With DFT (r2SCAN), we obtain for Cd substituting for W in wolframite-type MgWO4 in P2/c (1 in 4) a net spin magnetisation per cell of 4 μB and a largest atomic spin magnetic moment of 0.935 μB.

Calculations on Ru_Sr in scheelite-type strontium molybdate in I41/a (1 in 4) with optB88-vdW yield a net spin magnetisation per cell of 4 μB and a largest atomic spin magnetic moment of 3.218 μB.

Calculations on Ba_Rb in RbCuO (rubidium copper oxide) in I4/mmm (1 in 12) with DFT (r2SCAN) (remark: doubtful: the moment doesn't fit the electron count, so bands are partly filled on this k-mesh) yield a net spin magnetisation per cell of 0.630 μB and a largest atomic spin magnetic moment of 0.018 μB.

With DFT (PBEsol), we obtain for V_Cl^0 (4-fold site) in strontium oxychloride in P63mc (44-atom cell) a net spin magnetisation per cell of 1 μB and a largest atomic spin magnetic moment of 0.024 μB.